When Al₆AsN₅ (P31m, trigonal) is calculated with r2SCAN, the calculated Eg is 3.46 eV.
When I₂O₂Sr₂Zn (C2/m, monoclinic) is calculated with DD-r2SCANH, the calculated minimum vertical band gap is 5.649 eV.
We ran rVV10 on CaSe₄Sn₃ (Pm3̄m, cubic) and found that its V/N is 28.1 Å³/atom.
We ran BEEF-vdW on ZnP2 (P63/mmc) (on the lattice of HgP2) (remark: doubtful: it relaxed to a cell whose proportions differ from the given one's by over 8%) and found that its mean density of states in a window of roughly ±0.2 eV centred on EF is 0.050 states/eV per atom.
When Cd₃Mg₃S₄Se₂ (P4mm, tetragonal) is calculated with PBEsol (remark: without LO-TO splitting), the highest optical phonon frequency at Γ is 308 cm-1.
When anti-CdI2-type OTi₂ (P3̄m1, trigonal) is calculated with HSE12s (remark: without LO-TO splitting), the highest optical phonon frequency at Γ is 511 cm-1.
When HfTe (I41md) (+4.5% shear strain between [110] and [001]) is calculated with PBEsol (remark: without LO-TO splitting), the highest optical phonon frequency at Γ is 192 cm-1.
We ran r2SCAN on Ag₂BeBr₃I (Cm, monoclinic) and found that its calculated density is 4.517 g/cm3, its average nearest-neighbor distance ⟨dNN⟩ is 2.377 Å, its lattice parameter a is 8.733 Å, its b lattice parameter is 9.131 Å, its c-axis length is 6.806 Å and its cell angle beta (conventional cell) is 126.8 degrees.